Simulation summary

[PBE0-D3(BJ)/SMD//B3LYP-D4] attack of HF2⁻(aq) that breaks the Ti–O bond of Ti(OH)3-OSi(OH)3 (a cluster representing titanium silicate), 3 further explicit waters, etchant at 1 mol/L, a path on which the metal first binds the new group (remark: this method missed its lab check; includes the metal's uptake of water; the metal may hold too few waters; forms with a further bridge, which can be much lower, were left out): complexation free energy at 25 °C (reactant complex minus separated reactants) = -3.2 kJ/mol, Gibbs energy change at 25 °C from the separated reactants to the first intermediate (bond uncleaved, metal bearing a new group other than water) = -23.8 kJ/mol, ΔG(separated reactants → transition state 2) for forming the Ti–F bond at 25 °C = -14.8 kJ/mol, Gibbs energy ΔG of transition state 3 (hydrogen transfer step) with respect to infinitely separated reactants at 25 °C = -31.8 kJ/mol
[transition-state theory on HSE06-D3(BJ)//r2SCAN+rVV10] Ge(100)-(2×1) with one OH and one H per dimer, all OH on the same side of the dimer row, reaction O-H* + SiCl4 → O-SiCl3* + HCl (first ligand exchange), 1.28 nm² cell (remark: r2SCAN+rVV10 missed its lab check on barriers): common logarithm of the barrier-crossing frequency per free site, in s⁻¹, from the gas at 1 Torr and 100 °C = 3.6, common logarithm of the barrier-crossing frequency per free site, in s⁻¹, from the gas at 1 Torr and 200 °C = 3.0, common logarithm of the barrier-crossing frequency per free site, in s⁻¹, from the gas at 1 Torr and 300 °C = 2.7, common logarithm of the barrier-crossing frequency per free site, in s⁻¹, from the gas at 1 Torr and 400 °C = 2.4, log10 k_ads→TS (k in s⁻¹) at 100 °C = 8.6, log10 k_ads→TS (k in s⁻¹) at 200 °C = 9.6
[HSE06 (partly with r2SCAN force constants) + T-matrix and Boltzmann transport] Ga1 In1 O4 Zn1 in #160, Gd replacing Ga (GdGa), ordered model, neutral, 1e20 defects/cm³ (remark: the same calculation in r2SCAN missed its lab check; the real, disordered material conducts heat much less well): average rate of phonon scattering by defects at 0.5 THz = 0.014 ns⁻¹, average rate of phonon scattering by defects at 1 THz = 0.31 ns⁻¹, average rate of phonon scattering by defects at 1.5 THz = 2.9 ns⁻¹, average rate of phonon scattering by defects at 2 THz = 24 ns⁻¹, average rate of phonon scattering by defects at 3 THz = 59 ns⁻¹, average rate of phonon scattering by defects at 4 THz = 33 ns⁻¹
[r2SCAN ΔSCF on r2SCAN+rVV10 geometries] NH2/H-terminated AlN(10-10) (one NH2 on each top-layer Al, one H on each top-layer N), Cl atom (bonded to Al; accepting 2 H bonds from N) of intact adsorbed AlMe2Cl, coverage 1.08 per nm² (remark: not checked against measurements): E_B(Cl 2p3/2) minus E_B of Cl bonded to Al in gaseous AlMe2Cl = -2.37 eV, initial-state part of the Cl 2p3/2 shift (relative to Cl bonded to Al in gaseous AlMe2Cl) = -1.04 eV, final-state (screening) part of the Cl 2p3/2 shift (relative to Cl bonded to Al in gaseous AlMe2Cl) = -1.33 eV
[r2SCAN molecular dynamics] Sb2Te3, recoiling Te atom, tetradymite structure, bonded to 3 Sb, 140-atom cell at 0 K, at r2SCAN+rVV10's lattice, kicked about 3° off the line of one of its bonds, away from that neighbour, 86° from pointing at a bonded neighbour, 122° from the c axis, on a line that passes 1.2 Å from the Te atom 3.7 Å ahead (remark: not checked against measurements): excess energy of the relaxed damaged cell over the undamaged cell following a recoil of 11.9 eV = 3.27 eV
[r2SCAN+rVV10 on rev-vdW-DF2 geometries] bare monoclinic ZrO2(001), ordered monolayer of the carboxylic acid C13H26O2 (R-COOH → RCOO* + H*, R = dodecyl, H* on a surface anion) (remark: this kind of calculation missed its lab check; at one density or more, includes a rearrangement of the surface): coverage Γ with the lowest energy per adsorbed molecule (2.48 or 3.73) = 2.48 molecules/nm²
[r2SCAN+rVV10] wurtzite AlN with 12.5% Li and 12.5% Ta on the cation sublattice, stress-free, one quasi-random Al36Li6Ta6N48 cell, uniform polarization reversal through the layered hexagonal structure (remark: not checked against measurements): transition-state energy for polarization switching, relative to the initial polar state = 75.0 meV per formula unit, energy of the switched state relative to the initial state, with the dopant sites unchanged = -40.4 meV per formula unit, P_s = ΔP/2 along the c axis = 110.3 μC/cm2
[LAK on r2SCAN geometries] InN (P63mc) with C on 6.25% of the In sites (2.0×10²¹ cm⁻³), periodic array of neutral dopants, at the undoped r2SCAN lattice, site symmetry m, no spin-orbit coupling (remark: not checked against measurements; the host is distorted throughout the cell): Bloch character of the unfolded band at the Fermi energy = 58 %, carbon admixture in the band at the Fermi energy = 4.5 %, projection of the pristine host band onto the atom the dopant replaces, at the Fermi surface = 2.6 %
[B3LYP-D4/C-PCM] the aqueous oxidation of the Si-Ge bond of SiH2(GeH3)-GeH3 (a cluster model of SiGe) by H2O2, 6 further explicit waters, etchant at 1 mol/L, multistep oxidation (remark: this method missed its lab check; ωB97M-V's barriers for Ge and SiGe are far above those from measured etch rates): free-energy increase ΔG at 25 °C between the two states identified by ωB97M-V as setting the barrier = 118.8 kJ/mol
[r2SCAN ΔSCF on r2SCAN+rVV10 geometries] am-SiO2 with a surface F concentration of 4.1 at./nm², C atom (bonded to 3 H and N; one of 2 alike) of intact adsorbed HNMe2, coverage 0.69 per nm² (remark: not checked against measurements; one small patch, and a learned potential made the glass; the surface is metastable, as it has a lower form): C 1s binding-energy shift relative to gas-phase HNMe2 (C bonded to 3 H and N) = 0.93 eV, initial-state part of the C 1s shift (relative to C bonded to 3 H and N in gaseous HNMe2) = 1.76 eV, final-state (screening) part of the C 1s shift (relative to C bonded to 3 H and N in gaseous HNMe2) = -0.83 eV
[PBEsol on r2SCAN geometries] V2N in P-31m, dissolved Bi, rich limits set by the pure elements or spontaneous vacancies, ignoring other compounds (remark: the same calculation in r2SCAN missed its lab check; this route is in doubt): equilibrium activation energy Q for diffusion via V vacancies in the V-rich limit, measured from its lowest-energy site = 3.66 eV, activation energy for V-vacancy-mediated diffusion at equilibrium under N-rich conditions, referenced to the most stable site = 1.98 eV
[r2SCAN+rVV10//rev-vdW-DF2] reaction HfCp2Cl2* → HfCp2Cl* + Cl* on Si-terminated HfSi(210) (axes b < c < a) (remark: the same calculation in rev-vdW-DF2 missed its lab check; the top lies below the separated reactants or products): transition-state energy relative to the adsorbed reactant = 0.09 eV, apparent activation energy relative to the gas-phase reactant = -2.00 eV
[DFT-r2SCAN] 4H-SiC in #186, F–vacancy complex (FC–VC), on the quasi-cubic site of C and the quasi-cubic site of C, net spin 0 μB at charge +3 and 1 μB at charge +2, in a metastable form at charge +3 (remark: such values missed their lab check): E_rel (q = +3, from the q = +2 geometry) = 0.49 eV, Huang–Rhys factor for lattice relaxation after the charge-state change +2 → +3, evaluated in charge state +3 = 11, effective phonon frequency ħΩ for charge state +3 in the +3/+2 configuration coordinate diagram = 39 meV, E_rel (q = +2, from the q = +3 geometry) = 0.55 eV, Huang–Rhys factor for lattice relaxation after the charge-state change +3 → +2, evaluated in charge state +2 = 11, effective phonon frequency ħΩ for charge state +2 in the +3/+2 configuration coordinate diagram = 43 meV
[B3LYP-D4/C-PCM] third intermediate (INT3) in the aqueous hydrolysis of the Si-O bond of Si(OH)F2-OSiH3, a cluster model of SiO2, 4 further explicit waters, in pure water, associative path; at this point: adduct: Si–O distance to the leaving group = 1.895 Å
[transition-state theory with Eckart tunneling on ωB97M-V//ωB97X-D3(BJ)] homogeneous gas reaction Pt(CH3)2(CO)2 + SiF2 → Pt(SiF2CH3)(CH3)(CO)2 (bond insertion) (remark: this method missed its lab check on rates; may be far slower at low pressure): log₁₀ of the second-order rate constant (cm³ molecule⁻¹ s⁻¹) in the infinite-pressure limit at 100 °C = -17.8, log₁₀ of the second-order rate constant (cm³ molecule⁻¹ s⁻¹) in the infinite-pressure limit at 200 °C = -17.2, log₁₀ of the second-order rate constant (cm³ molecule⁻¹ s⁻¹) in the infinite-pressure limit at 300 °C = -16.8, log₁₀ of the second-order rate constant (cm³ molecule⁻¹ s⁻¹) in the infinite-pressure limit at 400 °C = -16.5
[r2SCAN+rVV10] amorphous Si3N4 with 4.3 NH2/nm² and 4.3 NH/nm², band of the symmetric N-H stretch of weakly hydrogen-bonded NH2 bonded to Si (one mode per cell) at the reacting site after the step N-H* + Hf(NMe2)4 → N-Hf(NMe2)3* + HNMe2, 1.2 nm² cell (remark: one small patch, and a learned potential made the glass; the product may have lower forms): mean bond distance of the stretching bonds = 1.014 Å, interatomic force constant along the bond axis, from the Cartesian Hessian = 40.7 eV/Å², d(H···N) = 2.35 Å
[DFT-r2SCAN] 3C polytype of SiC (F-43m) in which zinc substitutes for 1.56% of the carbon atoms (7.6×10²⁰ dopants per cm³), periodic array of neutral dopants, at the undoped r2SCAN lattice, no spin-orbit coupling (remark: not checked against measurements): zinc character of the conduction band edge = 1.8 %, E_c(minority spin) − E_c(majority spin) = 0.017 eV
[DFT-PBEsol] otherwise unpassivated Si(001)-2×1 surface, band of the antisymmetric Si-H stretch of SiH2 bonded to two Ge (one mode per cell) at the reacting site before the step SiH2* → SiH* + H* (bridging neighbouring atoms of two dimers in one row (Ge and Ge)), 2.4 nm² cell: vibrational frequency in the harmonic approximation = 2112 1/cm
[rev-vdW-DF2] single Y adatom on monolayer WSe2 (remark: the same calculation in r2SCAN+rVV10 missed its lab check on barriers; a closer site of lower spin may have been missed; assumes that the spin changes freely along the path): lowest hopping diffusion barrier = 0.459 eV
[rev-vdW-DF2 on r2SCAN+rVV10 geometries] one Hf atom on free-standing monolayer 1H-MoS2 with Re in place of one Mo (remark: not checked against measurements): permeation barrier across the sheet, referenced to the landing site = 1.73 eV
[r2SCAN+rVV10] rock-salt GaN co-doped with 4.17 at.% Sr and 4.17 at.% Sn (cation basis), stress-free, one quasi-random Ga44Sr2Sn2N48 cell: average Bader charge of Ga = 1.73 e, average Bader charge of Sn = 2.21 e, average Bader charge of Sr = 1.43 e, average Bader charge of N = -1.74 e
[HSE06 ΔSCF on r2SCAN+rVV10 geometries] (010)-oriented β-Ga2O3 with a hydroxylated surface (terminal OH: 5.8 × 10¹⁴ cm⁻², bridging OH: 5.8 × 10¹⁴ cm⁻²), surface O atom (bonded to Ga, and to W of the adsorbate; 0.3 Å below the adsorbate-free surface's top heavy atom) beside the adsorbed product of the step O-H* + WF6 → O-WF5* + HF, coverage 0.73 per nm² (remark: its lab check passed, but had no case like this; the product may have lower forms): O 1s binding energy (referenced to the vacuum level of the adsorbate-free surface, calibrated to one measured line) = 537.07 eV, O 1s chemical shift referenced to the substrate's own O 1s line = 1.31 eV
[DD-PBE0 on HSE06 geometries] Ga1 N1, Cd–Mn complex (CdGa–MnGa), charge -1, spin 2, about Cs symmetry, nucleus: Ga with 4 N at 1.94 to 1.95 Å, 3.2 Å from the atom with the most spin, mean of 2 alike (remark: the isotropic part lacks core polarization): A_iso(⁶⁹Ga) = 14.0 MHz, dipolar hyperfine coupling T(⁶⁹Ga) (A∥ = A_iso + 2T) = 0.82 MHz
[HISS] regular Si atom (as a self-trapping site) near the interface of SiO2 on Si(001) (model 3), 4.1 Å into the amorphous SiO2 from interface 2, at a site bonded to 4 O, Fermi level at the VBM of Si (remark: one site in one model; not checked against measurements): E_f(q = 0) relative to the neutral as-built site = 0.00 eV